DFT results

Task: estimate the HSE06 result for Al₄Ca₅Ge₄O₂₄V₂ in C2 (non-spin-polarized).
Answer: calculated direct band gap 4.25 eV and ρ 3.85 g/cm^3

Q: What does r²SCAN give for Ga₂GeNi₂ in P3̄m1?
A: The enthalpy of formation is -0.30 eV/atom.

Task: estimate the r²SCAN result for CoNiSi₄ in P4/mmm.
Answer: shear modulus G 89 GPa and elastic modulus 230 GPa

Task: estimate the r²SCAN result for Al₂FeOsTa₂(312̄) in C2/m.
Answer: E_vac − EF 4.48 eV

Task: estimate the r2SCAN+rVV10 result for LiMg₄SbTe₃(011̄2) in R3m (remark: may be polar).
Answer: E_surf 0.54 J/m²

Q: What does r²SCAN give for the (20-21) surface of V4SiC3 in P63/mmc?
A: The E_surf is 2.14 J/m².

Q: What does HSE06 with spin-orbit coupling where it matters, at 300 K give for Ba4Sn3O10 in I4/mmm?
A: The electron density-of-states effective mass (HSE06) is 0.37 m_e.

Task: estimate the r²SCAN result for O₁₂SnV₄ in C2.
Answer: enthalpy of formation -2.34 eV/atom

Task: estimate the r²SCAN result for CoRe₃(011̄2) in R3̄m.
Answer: E_surf 3.25 J/m²

Task: estimate the r2SCAN+rVV10 result for CuScTe₂ in P3m1.
Answer: enthalpy of formation -0.89 eV/atom

Task: estimate the HSE06 result for NaO2 in Pnnm.
Answer: calculated direct band gap 2.66 eV

Task: estimate the r²SCAN result for HfMg₅Na₂Ru₄Ta₄ in P4mm.
Answer: cell volume per atom 19.6 Å3/atom

Task: estimate the r²SCAN result for O₄PdRh(201̄) in P2/m.
Answer: E_surf 1.47 J/m²

When NaVO3 (C2/c) is measured, the formation enthalpy is -1151 kJ/mol (298 K).
Q: What does r2SCAN+U give for α-sodium metavanadate in C2/c?
A: The enthalpy of formation is -2.39 eV/atom.

Q: What does r2SCANh give for CuGdHg₇S₈Se₈Zn₇ in Cm?
A: The enthalpy of formation is -0.66 eV/atom.

Experiment gives BiPtTe (maslovite, Pa-3) a density of 11.81 g/cm³.
Q: What does r²SCAN give for BiPtTe in P2₁3?
A: The ρ is 11.62 g/cm^3, the energy relative to competing phases is -7 meV per atom, the E_coh per atom is 3.78 eV/atom and the density of states at the Fermi energy is 0.47 per eV per atom.

Q: What does LDA give for Ag₂NiZn₅ in Amm2?
A: The ρ is 9.32 g/cm^3 and the density of states at the Fermi energy is 0.33 per eV per atom.

Q: What does HSE06 give for Al₃H₄C₂(PO₄)₃ in P1̄?
A: The enthalpy of formation is -2.13 eV/atom.

When AgGaO2 (R-3m) is measured, the band gap is 2.38 eV (α, delafossite).
Q: What does HSE06 give for α-silver gallium oxide in R3̄m?
A: The calculated electronic band gap is 2.05 eV.

Q: What does derived from HSE06, and from the study of a defect (r2SCAN, against HSE06's band edges) give for interstitial H in InAlO3 in P63/mmc?
A: The E_form(H⁺) at the H donor level is 2.33 eV.

Q: What does r²SCAN give for ScZrFeAl3 in R3m?
A: The largest atomic magnetic moment is 2.60 μB, the μ_0M_s is 0.15 T, the absolute DOS spin polarization at EF is 6 % and the energy of the lowest non-ferromagnetic order relative to the ferromagnetic state is 62 meV per magnetic atom.

Task: estimate the r²SCAN result for cubic AlO₄V₂.
Answer: ρ 4.57 g/cm^3, energy relative to competing phases -43 meV per atom, E_coh per atom 6.30 eV/atom and density of states at the Fermi energy 0.16 per eV per atom

Task: estimate the r²SCAN result for Al₂IrPbPd₂ in P4/nmm.
Answer: ρ 10.53 g/cm^3, energy relative to competing phases 41 meV per atom, E_coh per atom 4.95 eV/atom and density of states at the Fermi energy 0.26 per eV per atom

Q: What does r²SCAN give for LiMgRhSi in F4̄3m?
A: The shear modulus G is 48 GPa and the elastic modulus is 126 GPa.

Task: estimate the r²SCAN result for germanium arsenide(001) in C2/c.
Answer: E_surf 0.03 J/m²

Q: What does r2SCANh give for Ag₁₂AsIr₁₁S₂₄ in P3̄m1?
A: The net magnetic moment μ is 0.00 μB/atom.

Task: estimate the the study of doping limits (r2SCAN+rVV10, against HSE06's band edges) result for Bi₁₀Ca₂O₁₇ in P1.
Answer: E_CBM − E_pin for n-type doping 1.00 eV and p-type Fermi level limit above Ev 1.53 eV

Q: What does r2SCAN+rVV10 give for TaNF2 in Cmcm?
A: The enthalpy of formation is -2.35 eV/atom.

Q: What does r2SCAN+rVV10 give for La₂Na₂Th₅ in P3̄m1?
A: The energy relative to competing phases is 24 meV per atom.

Task: estimate the r²SCAN result for Ca₄PoSe₃ in R3̄m.
Answer: shear modulus G 32 GPa and elastic modulus 78 GPa

Task: estimate the r²SCAN result for Nd2Ir2O7 in Fd-3m.
Answer: bulk modulus B 201 GPa

Q: What does r²SCAN give for Cu₉Te in P4/nmm?
A: The shear modulus G is 27 GPa and the elastic modulus is 68 GPa.